DFT results

crystal  symmetry  theory  remark  ΔE$_{mix}$ vs. Fdd2 SnSe$_2$ and Fdd2 HfSe$_2$ [meV atom⁻¹]
Hf$_5$SnSe$_{12}$  F222  r²SCAN  doubtful: the cell and its end members may not have kept one structure  35.12
HfSn$_5$Se$_{12}$  C2  HSE06  doubtful: it includes the strain energy of another functional's geometry  49.90